Calculated properties

| formula | space group | theory | result |
|---|---|---|---|
| MgHg2Se2Te | Cmc21 | r2SCAN meta-GGA | volume per atom 30.3 A^3/atom |
| trigonal Mg$_2$HgZn$_5$S$_8$ | P3m1 | SG4 | electron effective mass m* 0.19 m₀ |